Simulation summary

clean NiSi(010) (Pnma setting, b the shortest axis), N atom (bonded to 2 C and Ta, and to Ni of the surface) of intact adsorbed Ta(NtBu)(NEt2)3, at a coverage of 0.44/nm² by r2SCAN ΔSCF on r2SCAN+rVV10 geometries (remark: its lab check passed, but had no case like this; the thin slab distorts; the surface is metastable, as it has a lower form) -> N 1s BE (vs. EF, one-point calibration to experiment) 398.48 eV
(101)-oriented α-cristobalite SiO2 with a single-silanol surface concentration of 4.9 × 10¹⁴ cm⁻², N atom (in C12H31GaN3; bonded to 2 C and Ga) of reacted Ga(NEt2)3 (turned into C12H31GaN3 (with H from the slab, on O)), at a coverage of 0.61/nm² by PBEsol ΔSCF on r2SCAN+rVV10 geometries (remark: its lab check passed, but had no case like this; other products may be lower) -> N 1s core ionization energy (relative to the vacuum level of the surface with no adsorbate, calibrated using one experimental peak) 403.25 eV
amorphous Al2O3 on amorphous InGaZn4O7, added N atom (bonded to 1 H at 1.00 Å, 1 Ga at 1.88 Å, 1 Al at 1.90 Å and 1 Zn at 1.95 Å; 0.4 Å into the amorphous Al2O3 from the interface) at an O vacancy with added NH (charge 0; at the interface) in a stack by r2SCAN ΔSCF on HSE06 geometries (remark: atoms' shifts narrowly missed their lab check; one small model of the interface; includes a wider rearrangement of the stack; atoms move off their sites) -> core-level N 1s binding energy (on a scale that puts the mean O 1s line of the amorphous Al2O3 at 531 eV, calibrated to one measured line of each element) 397.38 eV
bare Al(111) slab, N atom (in NH2; bonded to 2 H, and to 2 Al of the surface; one of 2 alike) of the adsorbed product of the step N2H4 → NH2* + NH2* (N2H4 dissociates at its N-N bond), at a coverage of 0.91/nm² by r2SCAN ΔSCF on r2SCAN+rVV10 geometries (remark: its lab check passed, but had no case like this; the product may have lower forms) -> N 1s BE (vs. EF, one-point calibration to experiment) 398.87 eV
hydroxylated m-ZrO2(-111) at a bridging OH coverage of 4.5 nm⁻², N atom (in C7H11NZr; bonded to 2 C and Zr, and to Zr of the surface) of the adsorbed product of the step O-H* + O-Zr(C5H5)(NMe2)2* → (O)2Zr(C5H5)(NMe2)* + HNMe2 (earlier: ZrCp(NMe2)3 binds at O-H and loses NMe2 as HNMe2), at a coverage of 0.75/nm² by r2SCAN ΔSCF on r2SCAN+rVV10 geometries (remark: its lab check passed, but had no case like this; the product may have lower forms) -> N 1s core ionization energy (relative to the vacuum level of the surface with no adsorbate, calibrated using one experimental peak) 402.55 eV
bare Pd(111) slab, N atom (bonded to 2 H and C) of intact adsorbed aniline, at a coverage of 0.95/nm² by r2SCAN ΔSCF on r2SCAN+rVV10 geometries (remark: its lab check passed, but had no case like this) -> N 1s BE (vs. EF, one-point calibration to experiment) 399.12 eV
hydroxylated (0001) surface of wurtzite ZnO with 5.6 bridging OH groups per nm², N atom (bonded to 3 Si, and to Zn of the surface) of intact adsorbed trisilylamine, at a coverage of 0.92/nm² by r2SCAN ΔSCF on r2SCAN+rVV10 geometries (remark: its lab check passed, but had no case like this; the slab has an unscreened polarization field; the slab's own field lowers the top's lines by roughly 0.2 eV against the substrate's; at best metastable, as a reacted form is lower; a bond of the surface opens) -> N 1s core ionization energy (relative to the vacuum level of the surface with no adsorbate, calibrated using one experimental peak) 401.09 eV
β-Si3N4(10-10) with 4.5 NH2 and 4.5 NH per nm², surface N atom (bonded to 2 H, and to O of the adsorbate; donating an H bond to N; 0.6 Å above the adsorbate-free surface's top heavy atom) beside reacted O3 (split into H2NO (with NH2 from the slab, with no bond to the surface) and O2 (on Si)), coverage 0.76 per nm² by PBEsol ΔSCF on r2SCAN+rVV10 geometries (remark: its lab check passed, but had no case like this; other products may be lower; less sure, as electrons probably drifted into a level that the hole pulls down) -> N 1s core ionization energy (relative to the vacuum level of the surface with no adsorbate, calibrated using one experimental peak) 405.08 eV, ΔBE(N 1s) vs. the substrate peak 3.61 eV
metal-insulator-metal stack (amorphous Al2O3, TiN(001) electrodes), N atom (bonded to 1 H at 1.04 Å and 3 Ti at 2.14 to 2.16 Å; bonded to the added H; 4.2 Å into the electrode from the electrode's other outer plane) at interstitial H (3.6 Å into the electrode from the electrode's outer plane) in a stack by r2SCAN ΔSCF (remark: atoms' shifts narrowly missed their lab check; one small model of the interface; the stack has a lower, rebuilt form) -> Fermi-level-referenced N 1s binding energy (calibrated with one measured line) 397.98 eV, N 1s binding energy shift with respect to the average peak position within the electrode without the defect 0.85 eV
bare Ru(0001) slab, N atom (bonded to 2 C and Zr, and to Ru of the surface; one of 2 alike) of intact adsorbed ZrCp(NMe2)3, at a coverage of 0.99/nm² by PBEsol ΔSCF on r2SCAN+rVV10 geometries (remark: its lab check passed, but had no case like this; partly dissociated, with a bond stretched by over 18%) -> N 1s BE (vs. EF, one-point calibration to experiment) 398.76 eV
bare Co(0001), N atom (in C2H5N; bonded to 2 C, and to 2 Co of the surface) of the adsorbed product of the step NMe2* → MeN=CH2* + H* (earlier: NMe2 is adsorbed alone), coverage 1.19 per nm² by RPBE ΔSCF on r2SCAN+rVV10 geometries (remark: its lab check passed, but had no case like this; the product may have lower forms) -> N 1s BE (vs. EF, one-point calibration to experiment) 398.39 eV
W(110), with half a layer of O in threefold hollows (2×1), N atom (in H3N2; bonded to 2 H and N, and to W of the surface) of the adsorbed product of the step N2H4 → NHNH2* + H* (N2H4 dissociates at a bond to H), coverage 0.88 per nm² by PBEsol ΔSCF on r2SCAN+rVV10 geometries (remark: its lab check passed, but had no case like this; the product may have lower forms) -> N 1s BE (vs. EF, one-point calibration to experiment) 400.84 eV
hydroxylated m-HfO2(001) at a bridging OH coverage of 7.6 nm⁻², N atom (in C11H24N3Zr; bonded to H, 2 C and Zr; donating an H bond to O) of reacted ZrCp(NMe2)3 (turned into C11H24N3Zr (with H from the slab, on Hf and O)), at a coverage of 0.95/nm² by HSE06 ΔSCF on r2SCAN+rVV10 geometries (remark: its lab check passed, but had no case like this; other products may be lower) -> N 1s core ionization energy (relative to the vacuum level of the surface with no adsorbate, calibrated using one experimental peak) 405.23 eV
clean Ge(100)-p(2×2) with buckled dimers, N atom (in C2H6N; bonded to 2 C, and to Ge of the surface) of the adsorbed product of the step Hf(NMe2)3* → Hf(NMe2)2* + NMe2* (earlier: Hf(NMe2)4 dissociates at its bond to NMe2), at a coverage of 0.78/nm² by PBEsol ΔSCF on r2SCAN+rVV10 geometries (remark: its lab check passed, but had no case like this; the product may have lower forms) -> N 1s core ionization energy (relative to the vacuum level of the surface with no adsorbate, calibrated using one experimental peak) 402.83 eV
hydroxylated α-Al2O3 (0001) facet with bridge-bonded OH at a surface concentration of 15.3/nm², N atom (in a molecule with no bond to the surface; bonded to 2 C and Zr; accepting an H bond from O; one of 3 alike) of intact adsorbed ZrCp(NMe2)3, at a coverage of 0.73/nm² by PBEsol ΔSCF on r2SCAN+rVV10 geometries (remark: its lab check passed, but had no case like this) -> N 1s core ionization energy (relative to the vacuum level of the surface with no adsorbate, calibrated using one experimental peak) 402.01 eV
AlN(0001), with OH on three in four of the top Al atoms and H2O on the rest, N atom (in C2H8N, which has no bond to the surface; bonded to 2 H and 2 C; donating 2 H bonds to O) of reacted HNMe2 (turned into C2H8N (with H from the slab, with no bond to the surface)), coverage 1.00 per nm² by HSE06 ΔSCF on r2SCAN+rVV10 geometries (remark: its lab check passed, but had no case like this; the slab has an unscreened polarization field; the surface is metastable, as it has a lower form; the slab's own field lowers the top's lines by roughly 0.55 eV against the substrate's; other products may be lower) -> N 1s core ionization energy (relative to the vacuum level of the surface with no adsorbate, calibrated using one experimental peak) 406.47 eV, ΔBE(N 1s) vs. the substrate peak 4.58 eV